We ran PBEsol on CdHgS2 [#115] (-0.75% biaxial strain in the (001) plane) and found that its V/N is 25.1 Å3/atom.

When ThCr2Si2-type LaPd2As2 (+4.5% biaxial strain in the (001) plane) is calculated with PET-MAD-S 1.6 (machine-learned potential), the V/N is 20.3 Å3/atom.

When WMoCo6 [#187] (at 2.5 GPa) is calculated with PBEsol, the V/N is 11.0 Å3/atom.

When Hf2ZrTiO8 [#8] (at 8 GPa) is calculated with PBEsol, the V/N is 12.8 Å3/atom.